- Cs2KNaOAt2 (space group Immm, orthorhombic): LDA (remark: doubtful: it includes the strain energy of another functional's geometry) energy of mixing from Cs2Na2OAt2 and Cs2K2OAt2 in the I4/mmm structure -0.790 meV/atom